According to r2SCAN+rVV10, a metal–ferroelectric–metal stack (P4mm PbTiO3 (001) film, VN (001) electrodes, short-circuited) (17 cation planes thick, ending in TiO2, rock-salt VN strained to fit the film, abrupt single-domain model) (remark: not checked against measurements) has a mean out-of-plane polar cation-anion offset in the bulk of 0.41 Å.